First-principles data

Q: What does PBEsol give for WO3 [P4/nmm] (-1.5% biaxial strain in the (110) plane)?
A: The softest optical mode frequency at q = 0 (negative if unstable) is -218.1 cm-1.

Task: estimate the MACE-MPA-0 (machine-learned potential) result for CoZrP$_2$ [P4/nmm] (uniaxially strained by +3% along [001]).
Answer: softest optical mode frequency at q = 0 (negative if unstable) 77.10 cm-1

Q: What does SevenNet-0 (machine-learned potential) give for Nb2S5 [I4/mmm]?
A: The softest optical mode frequency at q = 0 (negative if unstable) is -93.35 cm-1.

Task: estimate the PBEsol result for LiVO$_2$ [R$\bar{3}$m] (uniaxially strained by -3% along [0001]).
Answer: softest optical mode frequency at q = 0 (negative if unstable) 304.4 cm-1

Task: estimate the rigid-ion Morse (force field) result for Cu2O [Pn-3m] (+4.5% biaxial strain in the (001) plane, other dimensions held).
Answer: softest optical mode frequency at q = 0 (negative if unstable) 65.91 cm-1

Q: What does GFN1-xTB (tight binding) give for Ga5P3As2 [R3m]?
A: The softest optical mode frequency at q = 0 (negative if unstable) is 41.35 cm-1.

Task: estimate the PBE+D3(BJ) result for TiPBr [P3m1] (biaxial ε$_∥$ = -1%, (0001) plane).
Answer: softest optical mode frequency at q = 0 (negative if unstable) 119.6 cm-1

Task: estimate the LDA result for Al3P2As [Imm2].
Answer: softest optical mode frequency at q = 0 (negative if unstable) 110.6 cm-1

Task: estimate the PET-OMat-S (machine-learned potential) result for C1b AuMnSb (remark: not the ground state).
Answer: softest optical mode frequency at q = 0 (negative if unstable) 115.6 cm-1

Q: What does PBEsol give for ordered Mg$_{0.75}$Zn$_{0.25}$O [Cmmm] (+2.4% (001) biaxial strain, out-of-plane dimension fixed)?
A: The softest optical mode frequency at q = 0 (negative if unstable) is 142.3 cm-1 and the average electronic part of the relative permittivity is 3.687.

Task: estimate the PET-MAD-S 1.6 (machine-learned potential) result for Sn$_2$WO$_5$ [C2/m].
Answer: softest optical mode frequency at q = 0 (negative if unstable) 50.39 cm-1

Task: estimate the r2SCAN+rVV10 result for CuTaO$_3$ [Cmcm] (remark: doubtful: it relaxed to a cell whose proportions differ from the given one's by over 8%).
Answer: softest optical mode frequency at q = 0 (negative if unstable) 52.02 cm-1

Task: estimate the PET-OMAD-S (machine-learned potential) result for B2 YRh [Pm$\bar{3}$m] (-2.25% [001] uniaxial strain, lateral dimensions fixed).
Answer: softest optical mode frequency at q = 0 (negative if unstable) 153.7 cm-1

Task: estimate the WC result for a 2D slab of ordered CdS$_{0.5}$Se$_{0.5}$ (using the Sn$_2$SSe cell parameters).
Answer: softest optical mode frequency at q = 0 (negative if unstable) -107.9 cm-1

Task: estimate the PET-OMAD-S (machine-learned potential) result for cubic strontium titanate [Pm$\bar{3}$m] (uniaxially strained by +1.6% along [111]).
Answer: softest optical mode frequency at q = 0 (negative if unstable) -108.2 cm-1

Q: What does PET-OMat-S (machine-learned potential) give for a 2D slab of GeSe (germanium selenide) (strained +2% along both in-plane axes) (remark: doubtful: it relaxed to a cell whose proportions differ from the given one's by over 8%)?
A: The softest optical mode frequency at q = 0 (negative if unstable) is 69.37 cm-1.

Q: What does EAM (force field) give for Fe$_5$Co$_6$Pt [Pmmm]?
A: The softest optical mode frequency at q = 0 (negative if unstable) is 95.60 cm-1.

Q: What does PBEsol give for In$_3$BP$_2$As$_2$ [Pmm2]?
A: The softest optical mode frequency at q = 0 (negative if unstable) is 48.94 cm-1.

Task: estimate the MEAM (force field) result for rock-salt TiN [Fm-3m] (-1.5% biaxial strain in the (001) plane).
Answer: softest optical mode frequency at q = 0 (negative if unstable) 431.6 cm-1

Task: estimate the PET-OMAD-S (machine-learned potential) result for NbTa$_5$C$_6$ [P$\bar{3}$m1].
Answer: softest optical mode frequency at q = 0 (negative if unstable) 68.66 cm-1

Q: What does LCBOP (force field) give for hexagonal diamond (carbon) (biaxial ε$_∥$ = -1%, (0001) plane)?
A: The softest optical mode frequency at q = 0 (negative if unstable) is 707.0 cm-1.

Q: What does PBE give for Ru$_4$Ge$_3$C [R3] (uniaxially strained by +1.5% along [0001])?
A: The softest optical mode frequency at q = 0 (negative if unstable) is 114.3 cm-1.

Task: estimate the LDA result for ZnZrI6 [R3].
Answer: softest optical mode frequency at q = 0 (negative if unstable) 46.73 cm-1

Q: What does PBEsol give for KInTe2 [I4/mcm]?
A: The softest optical mode frequency at q = 0 (negative if unstable) is 46.63 cm-1.